First-principles data

thermal ALD of NiSi2 on Si-terminated NiSi2(111) from Ni(acac)2, then SiCl4, then H2, doses: 10 Pa for 2 s then 100 Pa for 10 s then 100 Pa for 10 s, with 5 s purges, acac: acetylacetonate / a mean-field microkinetic model on RPBE//rev-vdW-DF2 (worse than guessing on published processes) (remark: this model missed its lab check; the model has no sink for the precursor's carbon, so any that stays limits growth; some by-products' volatility is assumed; saturation is unsure, as dense layers rebuild the surface; no growth of NiSi2; that may be false, as this functional puts deposition too far uphill) / net Ni GPC at 400 °C 0.00 atoms/nm² / net Si GPC at 400 °C 0.00 atoms/nm²
thermal atomic layer deposition of NiSi from Ni(CH2CHCH2)2, followed by SiCl4 and then H2, on the mixed Ni/Si-terminated NiSi(111) surface, doses: 10 Pa for 2 s then 100 Pa for 10 s then 100 Pa for 10 s, with 5 s purges / a mean-field microkinetic model on r2SCAN+rVV10//rev-vdW-DF2 (worse than guessing on published processes) (remark: this model missed its lab check; growth from the precursor alone may be false; the model has no sink for the precursor's carbon, so any that stays limits growth; no growth of NiSi, with solid C favoured; that may be false, as this functional puts deposition too far uphill) / net Ni GPC at 200 °C 0.00 atoms/nm² / net Si GPC at 200 °C 0.00 atoms/nm²
thermal ALD of Ni2Si on the Ni-terminated (100) face of δ-Ni2Si (b axis shortest, c axis longest) with NiCl2 in the first half-cycle and Si2H6 in the second, doses: 10 Pa for 2 s then 100 Pa for 10 s, with 5 s purges / a mean-field microkinetic model on optB88-vdW//rev-vdW-DF2 (worse than guessing on published processes) (remark: this model missed its lab check; growth from the precursor alone may be false; some by-products' volatility is assumed; saturation is unsure, as dense layers rebuild the surface; self-limited growth, off the film's composition; the amount may depend on the film's assumed reach) / net Ni GPC at 100 °C 18 atoms/nm² / net Si GPC at 100 °C 37 atoms/nm²